{"compound": "FeCuC5N6O", "space_group": "I4mm", "method": "MS1", "highest spin moment of any atom [μ_B]": 0.744}
{"compound": "BaVS3", "space_group": "Pm-3m", "system": "at 2 GPa", "method": "mBEEF", "remark": "doubtful", "highest spin moment of any atom [μ_B]": 1.343}
{"compound": "Zr2FeIn3", "space_group": "P63/mmc", "system": "lattice parameters set to Zr2FeAl3 values", "method": "DFT (PBEsol)", "remark": "doubtful", "highest spin moment of any atom [μ_B]": 0.543}
{"compound": "ZrVSi2O7", "space_group": "C2", "system": "AFM, alternating (110) planes", "method": "mBEEF", "highest spin moment of any atom [μ_B]": 2.670}